Crystal & Space group & System & Theory & Remark & Result \\
\hline
Ti$_6$CO$_2$ & Pnnm, orthorhombic & - & DFT-PBEsol & - & density of states within about 0.4 eV of the Fermi level 0.752 states/eV per atom; shear modulus (Hill average) 98.14 GPa; Young's modulus (Hill average) 250.6 GPa; Poisson's ratio (Hill average) 0.277; longitudinal speed of sound in a polycrystal 7.939 km/s; transverse speed of sound in a polycrystal 4.412 km/s \\
Sc$_6$Al$_2$CN & I4/mmm, tetragonal & point defect Co$_{Al}$, sublattice concentration 1/6 & DFT-PBEsol & - & substitution energy 2.62 eV \\
ordered Mg$_{0.5}$Hg$_{0.5}$I(11$\bar{2}$0) slab & R$\bar{3}$m, rhombohedral & t$_{film}$ = 10.2 Å & DFT-r2SCAN & - & ionization energy 5.74 eV \\
Cs2InBr2Cl3 & Fmm2 & - & DFT-r2SCAN & - & shear modulus (Hill average) 4.43 GPa; Young's modulus (Hill average) 11.62 GPa; energy of mixing from Cs2InCl5 and Cs2InBr5 in the I4mm structure 3.206 meV/atom; Poisson's ratio (Hill average) 0.310; longitudinal speed of sound in a polycrystal 2.153 km/s; transverse speed of sound in a polycrystal 1.130 km/s \\
SnGe2C3Si2 & P1 & - & OFR2 & - & volume 14.3 Å³ per atom \\
Ta2MoN3 & P-62m & neutral Ta-on-Mo antisite, 36-atom cell & DFT-HSE06 & doubtful: the cells may differ in a second way, such as a distortion that only some of them made, so their differences needn't come from the stated change & density of states within about 0.4 eV of the Fermi level 0.206 states/eV per atom \\
CoNi$_2$Sn$_4$(1 1 0) slab & C2/m, monoclinic & t$_{film}$ = 7.6 Å & DFT-HSE06 & - & density of states within about 0.2 eV of the Fermi level 0.494 states/eV per atom \\
ZrV$_3$Mo$_2$N$_6$ & P3m1, trigonal & point defect Va$_{Zr}^{0}$, 48 atoms/cell & DFT-r2SCAN & - & density of states within about 0.4 eV of the Fermi level 0.543 states/eV per atom \\
BaAgZn2 & R3m & (11-20) surface, 11.2 Å film & DFT (LDA) & doubtful: it includes the strain energy of another functional's geometry & surface energy 0.83 J/m² \\
Pt5Se7Te3 & Cm & neutral Se interstitial, 45-atom cell & rev-vdW-DF2 & - & density of states within about 0.4 eV of the Fermi level 0.321 states/eV per atom \\
Se18S8I & P1 & close pair & BEEF-vdW & doubtful: it includes the strain energy of another functional's geometry & interaction energy of the pair (negative for attraction) -0.981 eV \\
Sc$_3$Ru$_2$Ir & P$\bar{3}$m1, trigonal & - & DFT-PBEsol & - & lowest optical phonon at the zone centre (negative if imaginary) 77.21 cm⁻¹ \\
RuZnSn$_4$ & I4/mcm, tetragonal & - & DFT-r2SCAN & - & lattice constant a 6.779 Å; lattice constant c 10.93 Å \\
ordered Ta$_{1.25}$Nb$_{0.75}$C & Cm, monoclinic & point defect v$_{Ta}^{0}$ (site 2 of 5), 36-atom supercell, referenced to the pure elements & DFT-PBEsol & - & formation energy 5.40 eV \\
K3ScV2O8 & P-3m1 & - & PBE0-1/3 & - & calculated widest gap near the Fermi level 6.302 eV; calculated gap between filled and empty levels 6.302 eV \\
TiSnNbS$_6$ & Cm, monoclinic & point defect Bi$_{Sn}$, 25% Bi-doped & HSE06+D3(BJ) & - & density of states within about 0.4 eV of the Fermi level 0.128 states/eV per atom \\